Simulation summary

| Crystal | Case | Method | Remark | Zn 2p3/2 binding energy (referenced to the vacuum level of the adsorbate-free surface, calibrated to one measured line) [eV] |
|---|---|---|---|---|
| clean wz-ZnO(10-10) surface | surface Zn atom (bonded to 3 O, and to N of the adsorbate; 0.1 Å above the adsorbate-free surface's top heavy atom; one of 3 alike) beside the adsorbed product of the step Hf(NMe2)3* → Hf(NMe2)2* + NMe2* (earlier: Hf(NMe2)4 dissociates at its bond to NMe2), coverage 0.75 per nm² | r2SCAN ΔSCF on r2SCAN+rVV10 geometries | its lab check passed, but had no case like this; its calibration, in a metal, may not carry over; the product may have lower forms | 1026.41 |
| bare a-InGaZnO4 | surface Zn atom (bonded to 4 O; 1.8 Å below the adsorbate-free surface's top heavy atom) beside reacted AlMe2Cl (split into CH3AlCl (on O) and CH3 (on O)), coverage 0.86 per nm² | HSE06 ΔSCF on r2SCAN+rVV10 geometries | its lab check passed, but had no case like this; one small patch, and a learned potential made the glass; its calibration, in a metal, may not carry over; other products may be lower | 1027.43 |